First-principles data

At the r²SCAN+rVV10 level, NY2 in P-3m1, #164 shows a number of electrons outside the atoms per formula unit of 0.19.